First-principles data

compound & system & functional & remark & out-of-plane strain ε$_{33}$ at the film's midplane (reference: bulk at the same in-plane lattice) [%] & average out-of-plane polar displacement of cations relative to anions in the bulk [Å] \\
\hline
shorted capacitor with a tetragonal BaTiO$_3$ (001) ferroelectric layer (P4mm) on SrRuO$_3$(001) and under SrMoO$_3$(001), each electrode SrO-terminated at the film & 17 cation planes thick, ending in TiO2, cubic perovskite SrRuO3 and cubic perovskite SrMoO3 strained to fit the film, abrupt single-domain model, polarized away from the top interface, reached by spontaneous reversal from the opposite polarity & r2SCAN+rVV10 & not checked against measurements & -0.3 & 0.14 \\